Simulation summary

According to PET-OMat-S (machine-learned potential), a neutral native S interstitial (Sᵢ) in Cd₆S₅Se (space group No. 8) (24-atom supercell, elemental reference states) has an E_form of 1.4 eV.